Computed values

When a free-standing (110) film of 8 cation layers cut from monoclinic (P21/c) HfO2 (with 1 HF taken up on each face per 38 Å² cell) is calculated with r²SCAN+rVV10 (remark: not checked against measurements; sensitive to the arrangement of H; the k-mesh can miss a band edge), the electron affinity measured from the bulk E_C to the mean of the two surface vacuum levels is 3.20 eV.

When a free-standing slab model of the anatase (I41/amd) TiO2 (112) surface containing 6 cation layers (with 1 × (3 O → 2 N) substitution on each surface per 29 Å² cell) is calculated with one-shot HSE06 on r²SCAN+rVV10 orbitals and geometries (remark: not checked against measurements; one-shot gaps come out too wide in this compound; the k-mesh can miss a band edge), the electron affinity χ (two-surface average) is 3.35 eV and the calculated energy band gap (counting any surface states) is 3.98 eV.

We ran r²SCAN+rVV10 on a free-standing (101) slab of tetragonal (P42/nmc) ZrO2 with 5 cation layers (Miller indices referred to a 3.6 × 3.6 × 5.2 Å cell, under +3% biaxial strain, clean surfaces) (remark: not checked against measurements; it may have no barrier to the lower form; only metastable; the k-mesh can miss a band edge) and found that its electron affinity measured from the bulk E_C to the mean of the two surface vacuum levels is 2.83 eV.

We ran HSE06 on r²SCAN+rVV10 geometries on a freestanding Hf0.5Zr0.5O2 membrane with (010) faces and 6 cation layers, derived from the polar oIII polymorph (Pca2_1) (polarization along c, alternating Hf and Zr planes, 2 O replaced by NH per 27 Å² cell on each surface) (remark: not checked against measurements; sensitive to the arrangement of H; the k-mesh can miss a band edge) and found that its electron affinity measured from the bulk E_C to the mean of the two surface vacuum levels is 1.19 eV.

We ran r²SCAN+rVV10 on an unsupported (01-12) slab of corundum-type α-Al2O3 (space group R-3c) containing 10 cation layers (Miller indices referred to a 4.8 × 4.8 × 13.0 Å cell, clean surface) (remark: not checked against measurements; the k-mesh can miss a band edge) and found that its electron affinity measured from the bulk E_C to the mean of the two surface vacuum levels is 0.14 eV.

When the 4-cation-layer rutile (P42/mnm) SnO2(110) slab in vacuum (2×1 in-plane cell, uptake of 2 HCl per face per 43 Å²) is calculated with r²SCAN+rVV10 (remark: not checked against measurements; sensitive to the arrangement of H; the k-mesh can miss a band edge), the electron affinity measured from the bulk E_C to the mean of the two surface vacuum levels is 6.40 eV.

We ran one-shot HSE06 on r²SCAN+rVV10 orbitals and geometries on an unsupported (001) thin film of β-phase (C2/m) Ga2O3 with a thickness of 5 cation layers (Miller indices referred to a 12.2 × 3.0 × 5.8 Å cell, clean surface) (remark: not checked against measurements; the k-mesh can miss a band edge) and found that its electron affinity χ referenced to the bulk CBM on the side with the higher vacuum level is 5.32 eV and its EA (bulk band edge, lower-vacuum-level surface) is 5.17 eV.

We ran one-shot HSE06 on r²SCAN+rVV10 orbitals and geometries on a free-standing (110) film of 16 cation layers cut from rock salt (Fm-3m) AlN (bare) (remark: not checked against measurements; the k-mesh can miss a band edge) and found that its electron affinity measured from the bulk E_C to the mean of the two surface vacuum levels is 0.13 eV.

When a freestanding (11-20)-oriented film of wurtzite ZnO (P63mc, 3 cation layers thick) (uncovered surfaces) is calculated with one-shot HSE06 on r²SCAN+rVV10 orbitals and geometries (remark: not checked against measurements; the k-mesh can miss a band edge), the electron affinity measured from the bulk E_C to the mean of the two surface vacuum levels is 4.39 eV.